We ran r2SCAN+rVV10 on EuIn2As2 (space group P6_3/mmc, #194) and found that its nearest-neighbour bond length d(In–As) is 2.71 Å and its nearest-neighbour bond length d(Eu–As) is 3.07 Å.

We ran DFT (r2SCAN) on SmMn2Ge2 (space group I4/mmm, #139) and found that its nearest-neighbour bond length d(Mn–Ge) is 2.52 Å and its nearest-neighbour bond length d(Sm–Ge) is 3.19 Å.

We ran DFT (r2SCAN) on Nb2Ru (space group P-3m1, #164) and found that its nearest-neighbour bond length d(Nb–Ru) is 2.74 Å and its distance between nearest niobium atoms is 2.76 Å.

When Li3Cd2AuO6 (space group C2/m, #12) is calculated with DFT (r2SCAN), the nearest-neighbour bond length d(Li–O) is 2.00 Å, the nearest-neighbour bond length d(Au–O) is 2.01 Å and the nearest-neighbour bond length d(Cd–O) is 2.32 Å.

When C4H6Mn2O6 (space group P2_1/c, #14) is calculated with r2SCAN+U+rVV10, the nearest-neighbour bond length d(H–O) is 0.96 Å, the nearest-neighbour bond length d(H–C) is 1.09 Å, the nearest-neighbour bond length d(C–O) is 1.25 Å and the nearest-neighbour bond length d(Mn–O) is 2.16 Å.

We ran DFT (r2SCAN) on Mg3In3Sn (space group P63/m) and found that its nearest-neighbour bond length d(Mg–In) is 3.06 Å and its nearest-neighbour bond length d(Mg–Sn) is 3.17 Å.

When Sc4CoCu2Al (space group R-3m, #166) is calculated with DFT (r2SCAN), the nearest-neighbour bond length d(Sc–Co) is 2.64 Å, the nearest-neighbour bond length d(Sc–Cu) is 2.73 Å and the nearest-neighbour bond length d(Sc–Al) is 2.88 Å.

When CrAu14Zn (space group Amm2) is calculated with DFT (r2SCAN), the nearest-neighbour bond length d(Au–Zn) is 2.81 Å, the nearest-neighbour bond length d(Cr–Au) is 2.82 Å and the distance between nearest gold atoms is 2.85 Å.

When CaAu10Bi (space group Pmmm, #47) is calculated with DFT (r2SCAN), the distance between nearest gold atoms is 2.76 Å, the nearest-neighbour bond length d(Au–Bi) is 3.21 Å and the nearest-neighbour bond length d(Ca–Au) is 3.22 Å.

When TlAlIrO6 (space group P-31c, #163) is calculated with DFT (r2SCAN), the nearest-neighbour bond length d(Al–O) is 1.89 Å, the nearest-neighbour bond length d(Ir–O) is 1.92 Å and the nearest-neighbour bond length d(Tl–O) is 2.27 Å.

We ran r2SCAN+rVV10 on C7H9Br4NTi (space group Aea2) and found that its nearest-neighbour bond length d(H–C) is 1.08 Å, its nearest-neighbour bond length d(N–C) is 1.35 Å, its nearest-neighbour bond length d(N–Ti) is 2.17 Å and its nearest-neighbour bond length d(Ti–Br) is 2.37 Å.

When La8Ir4In (space group C2/m) is calculated with DFT (r2SCAN), the nearest-neighbour bond length d(La–Ir) is 2.81 Å and the nearest-neighbour bond length d(La–In) is 3.51 Å.

We ran DFT (r2SCAN) on La3Ga2Ge2 (space group C2/m, #12) and found that its nearest-neighbour bond length d(Ga–Ge) is 2.47 Å, its nearest-neighbour bond length d(La–Ge) is 3.12 Å and its nearest-neighbour bond length d(La–Ga) is 3.21 Å.

We ran DFT (r2SCAN) on NaSnVO5 (space group C2/c, #15) and found that its nearest-neighbour bond length d(V–O) is 1.71 Å, its nearest-neighbour bond length d(Sn–O) is 1.96 Å and its nearest-neighbour bond length d(Na–O) is 2.25 Å.

When NaBaBSe3 (space group C2/m, #12) is calculated with r2SCAN+rVV10, the nearest-neighbour bond length d(B–Se) is 1.94 Å, the nearest-neighbour bond length d(Na–Se) is 2.84 Å and the nearest-neighbour bond length d(Ba–Se) is 3.34 Å.

When Hf2ZrNiPd3As4 (space group Pm, #6) is calculated with DFT (r2SCAN), the nearest-neighbour bond length d(Ni–As) is 2.43 Å, the nearest-neighbour bond length d(Pd–As) is 2.49 Å, the nearest-neighbour bond length d(Hf–As) is 2.59 Å and the nearest-neighbour bond length d(Zr–As) is 2.72 Å.

When Cs3KW2S8 (space group P-3m1) is calculated with r2SCAN+rVV10, the nearest-neighbour bond length d(W–S) is 2.16 Å, the nearest-neighbour bond length d(K–S) is 3.02 Å and the nearest-neighbour bond length d(Cs–S) is 3.47 Å.

We ran r2SCAN+U on Tl2NiHfO6 (space group R3, #146) and found that its nearest-neighbour bond length d(Hf–O) is 2.05 Å, its nearest-neighbour bond length d(Ni–O) is 2.08 Å and its nearest-neighbour bond length d(Tl–O) is 2.17 Å.

When K2NaCu2Cl6 (space group C2/m, #12) is calculated with r2SCAN+rVV10, the nearest-neighbour bond length d(Cu–Cl) is 2.17 Å, the nearest-neighbour bond length d(Na–Cl) is 2.73 Å and the nearest-neighbour bond length d(K–Cl) is 3.11 Å.

When Mg4In10Ga (space group I4/m) is calculated with DFT (r2SCAN), the nearest-neighbour bond length d(In–Ga) is 2.86 Å, the nearest-neighbour bond length d(Mg–In) is 2.95 Å and the distance between nearest indium atoms is 3.10 Å.

We ran r2SCAN+rVV10 on skutterudite Sn3Ir2Te3 and found that its nearest-neighbour bond length d(Sn–Ir) is 2.59 Å and its nearest-neighbour bond length d(Ir–Te) is 2.65 Å.

We ran DFT (r2SCAN) on Co2Pd3 (space group R-3m, #166) and found that its distance between nearest cobalt atoms is 2.44 Å, its nearest-neighbour bond length d(Co–Pd) is 2.60 Å and its distance between nearest palladium atoms is 2.69 Å.

When TlInCr2O8·2H2O (space group C2/m, #12) is calculated with DFT (r2SCAN), the nearest-neighbour bond length d(O–H) is 0.98 Å, the nearest-neighbour bond length d(Cr–O) is 1.61 Å, the nearest-neighbour bond length d(In–O) is 2.13 Å and the nearest-neighbour bond length d(Tl–O) is 2.78 Å.

When In2GeTe (space group I-42d, #122) is calculated with r2SCAN+rVV10, the nearest-neighbour bond length d(In–Ge) is 2.60 Å and the nearest-neighbour bond length d(In–Te) is 2.93 Å.